Simulation summary

Task: estimate the HSEsol result for monoclinic InAl6Sb3As4 (C2/m) (under an applied pressure of 4 GPa).
Answer: near-Fermi-level density of states (DOS, window half-width ≈ 0.4 eV) 0.268 states/eV per atom

Q: What does PBEsol give for tetragonal ZrTi2CdIn2 (I4/mmm) (constrained to the ZrTi2ZnIn2 lattice)?
A: The near-Fermi-level density of states (DOS, window half-width ≈ 0.4 eV) is 0.841 states/eV per atom.

Task: estimate the r²SCAN+SOC result for monoclinic Cu10InSn (C2/m) (-1.6% (010) biaxial strain).
Answer: near-Fermi-level density of states (DOS, window half-width ≈ 0.4 eV) 0.267 states/eV per atom

Q: What does r²SCAN+rVV10 give for BaIrCoB2 (I-4m2)?
A: The near-Fermi-level density of states (DOS, window half-width ≈ 0.4 eV) is 0.339 states/eV per atom.